Calculated properties

r²SCAN+rVV10 run on InAsO4 (Pnma, No. 62) finished: CB to CB+1 separation ΔE at the CBM k-point = 2.53 eV, closest approach in energy of the top valence band to the next lower band around the VBM = 0.00 eV, effective hole mass m_h* along the direction of smallest mass = 2.09 mₑ, m_h* along the heaviest direction = 4.50 mₑ, energy separation between the VBM and the opposite-spin valence band edge = 0.00 eV, separation ΔE between the top valence band and the next lower band at the hole band edge = 0.08 eV
r2SCAN meta-GGA run on WMn4Pb4 (C2/m, No. 12) finished: largest local moment = 3.92 Bohr magnetons, spontaneous magnetization = 0.85 T, magnitude of the spin polarisation of the Fermi-level density of states = 9 %
r2SCAN meta-GGA run on ZnTa27WSi8N40 (R3m, No. 160) finished: crystallographic density D_x = 11.81 g/cm^3, formation energy ΔE_cp relative to the most competing phases = 59 meV/atom, cohesive energy (E_coh) = 7.13 eV/atom, electronic density of states at the Fermi level N(E_F) = 0.05 per eV per atom
r²SCAN+rVV10 run on Er6PtCl10 (P-1, No. 2) finished: average volume per atom = 26.5 Å³ per atom